First-principles data

formula & method & remark & result \\
\hline
chalcopyrite AgInTe2(110) on top of cubic ZnS(110) & r2SCAN+rVV10 & - & work of separation per unit area 0.28 J/m²; shortest interatomic distance across the interface 2.62 Å; interface dipole barrier -0.25 eV \\
Cu(001) in contact with Nb2O5(110) (B-type pentoxide structure) & r2SCAN+rVV10 & this method failed a lab check: a work of adhesion's change between two substrates & interface separation energy 1.09 J/m²; min(W_sep, 2γ_metal) 1.09 J/m²; contact angle 118 ° \\
R-3 Te4O9(0001) on Pnnm RuSb2(110) & r2SCAN+rVV10 & - & work of separation per unit area 0.33 J/m²; shortest interatomic distance across the interface 2.87 Å; interface dipole barrier -0.17 eV \\
triclinic HfZrO4(001) [baddeleyite (001)] on top of orthorhombic SrCaGe(001) & r2SCAN+rVV10 & - & work of separation per unit area 1.43 J/m²; shortest interatomic distance across the interface 2.25 Å; interface dipole barrier 1.43 eV \\
tetragonal CoPt(101) on top of monoclinic TaAs2(10-1) & r2SCAN+rVV10 & - & work of separation per unit area 2.23 J/m²; shortest interatomic distance across the interface 2.35 Å; ΔΦ (CoPt relative to TaAs2) 0.14 eV \\
cubic LaMg2(111) on top of tetragonal MgAs4(100) & r2SCAN+rVV10 & this method failed a lab check: work of separation & work of separation per unit area 1.93 J/m² \\
tetragonal Bi2OS2(001) on top of tetragonal ZrO2(001) & r2SCAN+rVV10 & - & work of separation per unit area 0.39 J/m²; shortest interatomic distance across the interface 2.75 Å; interface dipole barrier -0.26 eV \\
Cu(001) on Sr-ended SrZrO3(101) (orthorhombic perovskite structure) & r2SCAN+rVV10 & this method failed a lab check: a work of adhesion's change between two substrates & interface separation energy 1.03 J/m²; min(W_sep, 2γ_metal) 1.03 J/m²; contact angle 119 ° \\